Calculated properties

When O_i in amorphous InGaZnO4 with a low mass density of 4.75 g/cm³ (at a site where it rests at charge 0 as a peroxide ion, with O bonded to Ga at 1.94 Å, Zn at 2.21 Å, and O bonded to Ga at 2.05 Å, In at 2.21 Å, Fermi level at the conduction band minimum, against ½O2) is calculated with HSE06 (remark: a learned potential made the glass; not checked against measurements, and a related check on crystals missed; one site in one model; includes a lasting rearrangement of the glass), the E_f (q = -2) is -1.83 eV.
We ran optB88-vdW//rev-vdW-DF2 on Ti(CH3NCH2)(N(CH3)2)Cl2 adsorbed on Si-terminated C54-TiSi2(111) (remark: the same calculation in rev-vdW-DF2 missed its lab check) and found that its formation energy relative to Ti(s), CH4(g), NH3(g), HCl(g) and H2(g) is -1.25 eV.
We ran HISS on near-interface O vacancy in SiO2/Si(110) (0.2 Å into the amorphous SiO2 from interface 1, at a site bonded to 2 Si, Fermi level at the VBM of Si, against O2 molecules) (remark: one site in one model; not checked against measurements) and found that its E_f (q = +1) is 6.25 eV and its E_f (q = 0) is 4.81 eV.
When a peroxide defect (q = +2) formed by hole self-trapping in amorphous In-Ga oxide with In:Ga = 1:1 (on atoms within a few Å of an O site at the top of the valence band, originally bonded to Ga at 1.88 Å, In at 2.06 Å, In at 2.08 Å, Fermi level at the conduction band minimum, against the perfect film) is calculated with DD-PBE0 (remark: a learned potential made the glass; not checked against measurements, and a related check on crystals missed; one site in one model), the E_f (q = +2) is 4.21 eV.
We ran rev-vdW-DF2 on NH2NH* on F-precovered Mo(110), 7.1 F nm⁻² (1.12 nm² cell) (remark: this method missed its lab check on clean surfaces; the layer rearranges into a higher form than its reference, and a lower one may exist) and found that its formation energy referenced to gas-phase NH3 and H2 is -0.12 eV and its change in E_ads with respect to the pristine surface (positive = less strongly bound) is 0.26 eV.
We ran r²SCAN+rVV10//rev-vdW-DF2 on Ti(cyclo[CCHCHCHCH])(CH3)2Cp adsorbed on Al-terminated Al3Ti(110) (remark: the same calculation in rev-vdW-DF2 missed its lab check) and found that its formation energy with Ti(s), CH4(g) and H2(g) as reference states is 12.27 eV.
We ran RPBE//rev-vdW-DF2 on cyclo[CH(SiCl2)CHCHCHCH] adsorbate on the Si-terminated (10-12) surface of NbSi2 (remark: the same calculation in rev-vdW-DF2 missed its lab check) and found that its energy of formation from HCl(g), SiH4(g), CH4(g) and H2(g) is 5.32 eV.
We ran DD-PBE0 on N on O's site in amorphous Ga-Zn oxide (Ga:Zn = 5:1) (at an O site originally bonded to Ga at 1.80 Å, Ga at 1.83 Å, Zn at 2.03 Å, Fermi level at the conduction band minimum, against ½N2 and ½O2) (remark: a learned potential made the glass; not checked against measurements, and a related check on crystals missed; one site in one model) and found that its E_f (q = +1) is 6.94 eV and its E_f (q = -1) is 2.93 eV.
We ran HISS on F_i defect in amorphous In-Ga-Zn oxide, cation ratio In:Ga:Zn = 4:1:1 (at a site where it rests at charge -1 as a fluoride ion, with F bonded to In at 2.11 Å, In at 2.18 Å, Fermi level at the conduction band minimum, against ½F2) (remark: a learned potential made the glass; not checked against measurements; one site in one model) and found that its E_f (q = -1) is -3.94 eV.
When Cl_i defect in amorphous In-Ga-Zn oxide, cation ratio In:Ga:Zn = 1:1:2 (at a site where it rests at charge -1 as a chloride ion, with Cl bonded to Zn at 2.31 Å, Zn at 2.62 Å, Fermi level at the conduction band minimum, against ½Cl2) is calculated with r²SCAN (remark: a learned potential made the glass; not checked against measurements; one site in one model), the E_f (q = -1) is -1.05 eV.
When Si-terminated hexagonal MoSi2(10-11) with adsorbed SiIOH is calculated with rev-vdW-DF2 (remark: this method missed its lab check), the energy of formation from H2O(g), SiH4(g), HI(g) and H2(g) is -2.72 eV.
We ran RPBE//rev-vdW-DF2 on CH3N(CH2)CH2CH2N(CH3)CH3 adsorbed on Al/Ni-terminated NiAl(110) (remark: the same calculation in rev-vdW-DF2 missed its lab check) and found that its formation energy E_f with respect to gaseous CH4, NH3 and H2 is 8.11 eV.
When Cl_i defect in amorphous In-Ga-Zn oxide, cation ratio In:Ga:Zn = 2:3:1 (at a site where it rests at charge -1 as a chloride ion, with Cl bonded to Zn at 2.39 Å, In at 2.92 Å, Fermi level at the conduction band minimum, against ½Cl2) is calculated with r²SCAN (remark: a learned potential made the glass; not checked against measurements; one site in one model), the E_f (q = -1) is -1.30 eV.
When hydrogen interstitial close to the amorphous Al2O3/amorphous SiO2 interface (5.1 Å into the amorphous SiO2 from interface 1, bonded to 1 O at charge +1, bonded to 1 Si at charge -1, Fermi level at the VBM of amorphous Al2O3, against H2 molecules) is calculated with r²SCAN (remark: one site in one model; not checked against measurements), the E_f (q = 0) is 2.27 eV.
We ran RPBE//rev-vdW-DF2 on cyclo[CH2CHCHCHCHCH] adsorbed on Ru(0001) precovered with 9.8 O per nm² (1.02 nm² cell) (remark: the same calculation in rev-vdW-DF2 missed its lab check on clean surfaces; an adsorbed state may be short-lived) and found that its formation energy referenced to gas-phase CH4 and H2 is 7.87 eV and its change in E_ads with respect to the pristine surface (positive = less strongly bound) is 1.50 eV.
We ran RPBE//rev-vdW-DF2 on atomic H adsorbed on Al-terminated θ-CuAl2(001) (remark: the same calculation in rev-vdW-DF2 missed its lab check) and found that its formation energy with H2(g) as the reference state is -0.03 eV.
We ran optB88-vdW//rev-vdW-DF2 on CH* on O-precovered Ir(111), 7.8 O nm⁻² (1.03 nm² cell) (remark: the same calculation in rev-vdW-DF2 missed its lab check on clean surfaces) and found that its formation energy referenced to gas-phase CH4 and H2 is 1.51 eV and its change in E_ads with respect to the pristine surface (positive = less strongly bound) is 1.03 eV.
We ran rev-vdW-DF2 on SiF2I on the Ni/Si-terminated NiSi(010) surface (b < a < c setting) (remark: this method missed its lab check) and found that its energy of formation from HF(g), SiH4(g), HI(g) and H2(g) is -4.27 eV.
We ran RPBE//rev-vdW-DF2 on atomic N adsorbed on Sc/Si-terminated ScSi(010) (axes c < a < b) (remark: the same calculation in rev-vdW-DF2 missed its lab check) and found that its formation energy referenced to gas-phase NH3 and H2 is 0.36 eV.
We ran DD-PBE0 on O at an interstitial site in amorphous Ga-Zn oxide (Ga:Zn = 1:5 at. ratio) (at a site where it rests at charge 0 as a peroxide ion, with O bonded to Ga at 1.93 Å, Zn at 2.03 Å, Zn at 2.18 Å, and O bonded to Zn at 2.07 Å, Ga at 2.25 Å, Fermi level at the conduction band minimum, against ½O2) (remark: a learned potential made the glass; not checked against measurements, and a related check on crystals missed; one site in one model) and found that its E_f (q = 0) is 1.13 eV and its E_f (q = -2) is -2.24 eV.
When SiHCl2 adsorbed on Si-terminated Mo3Si(110) is calculated with r²SCAN+rVV10//rev-vdW-DF2 (remark: the same calculation in rev-vdW-DF2 missed its lab check), the formation energy E_f with respect to gaseous HCl, SiH4 and H2 is -2.90 eV.
When adsorbed SiN on Al/Co-terminated CoAl(110) is calculated with r²SCAN+rVV10//rev-vdW-DF2 (remark: the same calculation in rev-vdW-DF2 missed its lab check; the slab's lower magnetic state isn't used), the formation energy E_f with respect to gaseous NH3, SiH4 and H2 is -0.42 eV.
We ran HISS on F on O's site in amorphous In-Ga-Zn oxide (In:Ga:Zn = 2:1:1) (at an O site originally bonded to Zn at 1.91 Å, Zn at 1.95 Å, In at 2.13 Å, In at 2.14 Å, Fermi level at the conduction band minimum, against ½F2 and ½O2) (remark: a learned potential made the glass; not checked against measurements; one site in one model; may include the glass's own relaxation) and found that its E_f (q = +1) is -0.04 eV.
We ran r²SCAN on interstitial molecular O2 in amorphous indium gallium oxide (In:Ga = 2:1) (at a site beside a void where it rests at charge 0 as a triplet O2 molecule, with O bonded to In at 2.46 Å, and O bonded to no metal, Fermi level at the conduction band minimum, against O2 gas) (remark: a learned potential made the glass; not checked against measurements, and a related check on crystals missed; without dispersion; one site in one model) and found that its E_f (q = 0) is 1.91 eV, its E_f (q = -1) is 0.81 eV and its E_f (q = -2) is 0.23 eV.